Calculated properties

Within HSE06, Ta5Al (space group C2/m) (at 6 GPa) is found to have a density of states within about 0.2 eV of the Fermi level of 0.546 states/eV per atom. Within MS-PBEl, ZrPdCuIn (space group F4̄3m) (on the lattice of TiPdCuIn) is found to have a density of states within about 0.2 eV of the Fermi level of 0.350 states/eV per atom and a mean Fermi velocity of 4.942 10⁵ m/s. Mg₄Pd₃Au (space group R3̄m) was studied in r2SCAN, where its density of states within about 0.2 eV of the Fermi level equals 0.320 states/eV per atom. Within rVV10, Ga₂SeTe₂ (space group R3̄m) is found to have a density of states within about 0.2 eV of the Fermi level of 0.412 states/eV per atom, a shear modulus (Hill average) of 9.95 GPa, a Young's modulus (Hill average) of 27.64 GPa, an elastic constant C11 of 70.59 GPa, an elastic constant C12 of 38.90 GPa and an elastic constant C13 of 28.70 GPa. Within vdW-DF-cx, MoPtSe₂Te₂ (space group P3̄m1) (on the lattice of HfPtSe2Te2) (remark: doubtful: the average over energy may be far from the value at the Fermi level itself, and can even change the other way) is found to have a density of states within about 0.2 eV of the Fermi level of 0.500 states/eV per atom. Within PBEsol, SrPd₂SnP (space group I4mm) (+2.4% biaxial strain in the (001) plane, other dimensions held) is found to have a density of states within about 0.2 eV of the Fermi level of 0.453 states/eV per atom, an energy relative to the unstrained cell of 13.24 meV/atom and a mean in-plane stress, positive in tension of 4.231 GPa. MoPd3Si5 (space group P3m1) was studied in AM05, where its density of states within about 0.2 eV of the Fermi level equals 0.476 states/eV per atom. CaAuGa6 (space group P4/mmm) was studied in rVV10, where its density of states within about 0.2 eV of the Fermi level equals 0.330 states/eV per atom. Within HSE06, MnPt₄CoNi₃ (space group Imm2) (+3% biaxial strain in the (001) plane) is found to have a density of states within about 0.2 eV of the Fermi level of 0.405 states/eV per atom, a spin polarisation near the Fermi level of -22.34 % and a largest spin moment on one atom of 4.196 μB. Within HSE06, Sc₄Ag₂MgAl (space group R3̄m) is found to have a density of states within about 0.2 eV of the Fermi level of 0.467 states/eV per atom. Within PBEsol, SrAg₄Sb₄ (space group I4/m) is found to have a density of states within about 0.2 eV of the Fermi level of 0.303 states/eV per atom, an elastic constant C11 of 61.02 GPa, an elastic constant C12 of 34.81 GPa, an elastic constant C13 of 15.92 GPa, an elastic constant C33 of 84.11 GPa and an elastic constant C44 of 6.22 GPa. NbAlMo6 (space group P4/mmm) (+3% biaxial strain in the (001) plane) was studied in r2SCAN, where its density of states within about 0.2 eV of the Fermi level equals 0.957 states/eV per atom, its energy relative to the unstrained cell equals 29.73 meV/atom and its mean in-plane stress, positive in tension equals 9.802 GPa. Ti₂Ir₃CuSi₄ (space group P4̄m2) (on the lattice of Zr2Ir3CuSi4) was studied in HSEsol, where its density of states within about 0.2 eV of the Fermi level equals 0.336 states/eV per atom. Within mBEEF, Ru₂CoNiAl₄ (space group P4mm) is found to have a density of states within about 0.2 eV of the Fermi level of 0.466 states/eV per atom. Within vdW-DF-cx, HfZr₄Zn (space group P4/mmm) (+1.5% biaxial strain in the (100) plane, other dimensions held) is found to have a density of states within about 0.2 eV of the Fermi level of 1.364 states/eV per atom. Zr₃NiGe₂Si₂ (space group Pmm2) was studied in vdW-DF2, where its density of states within about 0.2 eV of the Fermi level equals 0.394 states/eV per atom. HfZrWSe₆ (space group P312) was studied in r2SCAN, where its density of states within about 0.2 eV of the Fermi level equals 0.603 states/eV per atom. BaCo₆As₂ (space group P4/mmm) (+2.4% biaxial strain in the (001) plane) was studied in HSE06, where its density of states within about 0.2 eV of the Fermi level equals 0.231 states/eV per atom, its spin polarisation near the Fermi level equals 5.31 % and its largest spin moment on one atom equals 2.003 μB. Within r2SCAN, Ni₃B₂ (space group Immm) (+2% uniaxial strain along [001]) is found to have a density of states within about 0.2 eV of the Fermi level of 0.339 states/eV per atom, an energy relative to the unstrained cell of 1.911 meV/atom and a uniaxial stress, positive in tension of 3.757 GPa. Within SCAN+rVV10, Ti₃CrB₄ (space group R3̄m) is found to have a density of states within about 0.2 eV of the Fermi level of 0.383 states/eV per atom. Within LDA, Mo₂ReS₄Se₂ (space group Cm) (remark: doubtful: the average over energy may be far from the value at the Fermi level itself, and can even change the other way) is found to have a density of states within about 0.2 eV of the Fermi level of 0.571 states/eV per atom. Ni₃CuAl₆ (space group P3m1) was studied in r2SCAN+rVV10, where its density of states within about 0.2 eV of the Fermi level equals 0.224 states/eV per atom. Within HSE06, Hf₃Ta₂AlC₂ (space group P3m1) is found to have a density of states within about 0.2 eV of the Fermi level of 0.468 states/eV per atom. Co₅GaAs (space group P4/mmm) was studied in WC, where its density of states within about 0.2 eV of the Fermi level equals 1.220 states/eV per atom, its spin polarisation near the Fermi level equals -58.25 % and its largest spin moment on one atom equals 1.634 μB. Within GAM, In4NSb3 (space group R3m) (at 3 GPa) is found to have a density of states within about 0.2 eV of the Fermi level of 0.179 states/eV per atom. Within revTPSS, VRe (space group Imma) is found to have a density of states within about 0.2 eV of the Fermi level of 0.527 states/eV per atom and a mean Fermi velocity of 5.738 10⁵ m/s. SrZnGa₂ (space group Cmcm) was studied in mBEEF, where its density of states within about 0.2 eV of the Fermi level equals 0.321 states/eV per atom. Within LDA, TaCo (space group Pm3̄m) (remark: not the ground state) is found to have a density of states within about 0.2 eV of the Fermi level of 1.443 states/eV per atom, a mean Fermi velocity of 3.741 10⁵ m/s and a largest spin moment on one atom of 0.000 μB. Ru₇Al₃ (space group C2/m) was studied in HSE12s, where its density of states within about 0.2 eV of the Fermi level equals 0.374 states/eV per atom. Within HSE06, CrRu₂Ir₆ (space group C2/m) (+0.8% biaxial strain in the (001) plane) is found to have a density of states within about 0.2 eV of the Fermi level of 0.669 states/eV per atom. Ta₂IrAl₅ (space group C2/m) was studied in AM05, where its density of states within about 0.2 eV of the Fermi level equals 0.530 states/eV per atom. NpCo₂ (space group Fd3̄m) was studied in r2SCAN, where its density of states within about 0.2 eV of the Fermi level equals 1.568 states/eV per atom.